At the r²SCAN level, the (11-20) surface of LuBi3O6 (R-3) shows a surface energy γ of 0.25 J/m².
At the r²SCAN level, a (01-12)-oriented surface of LuMg2Cr3S8 (R-3m) shows a surface energy γ of 0.69 J/m².